Simulation summary

[HSEsol] chalcopyrite BeSiSb₂: computed smallest valence-to-conduction band separation at the same k-point = 1.26 eV, theoretical density = 4.89 g/cm^3, formation energy ΔEcp relative to the most competing phases = 27 meV/atom